First-principles data

formula; symmetry; method; V/N [Å³/atom]
(NO2)VF6; Cmmm; r2SCAN+rVV10; 11.9
m-Li2ZrO3; -; r2SCANh; 10.1